Formula  Space group  Case  Theory  Result
Al2B2P3As  P3m1  (11-20) surface, 8.8 Å film  HSE06  average nearest-neighbor distance 2.096 angstrom; film thickness measured between the outermost atomic centers 8.592 angstrom; shortest interatomic contact 1.849 angstrom
Ga₃AlSeTe₅  Cm, No. 8  As_Te (site 2 of 5), site fraction 1/15  r2SCAN+D4  substitution energy 0.66 eV
Zr6RuBi2  P31m  Na substituting for Zr (14-fold site), 1 in 18  r2SCAN  substitution energy 1.65 eV
VW₄Ge₂Si₈  Fmm2, No. 42  Ge_W[0] (next to 3 Ge and 7 Si), 45-atom host supercell, chemical potentials taken from the elemental phases  PBEsol  E_form 4.11 eV